Computed values

compound  symmetry  method  reflectance (450 nm) [%]  reflectance (550 nm) [%]  reflectance (633 nm) [%]  reflectance (650 nm) [%]
CoRuIr2  I4/mmm  DFT (r2SCAN)  75  72  71  71
Sc3RuGa2AlGe2  Amm2  DFT (r2SCAN)  53  46  49  49
BaZrIr  P4/nmm  DFT (r2SCAN)  42  40  35  35
YTaFe  P4/nmm  DFT (r2SCAN)  52  52  49  50
La2ScHfPt2  Ibam  DFT (r2SCAN)  47  54  55  56
La2CuGa3  Pmm2  DFT (r2SCAN)  44  41  42  42
WMoTeSeS2  P3m1  r2SCAN+rVV10  44  40  40  40
FeRh6Cu  P4/mmm  DFT (r2SCAN)  73  77  78  77
Zr3N  Cmme  DFT (r2SCAN)  54  55  58  59
VRh4Pt4  I4/mmm  DFT (r2SCAN)  75  77  79  79
Sr3AuIn3Ge2  P-62m  DFT (r2SCAN)  55  60  63  62
Ca8PdAg2  C2/m  DFT (r2SCAN)  50  66  68  69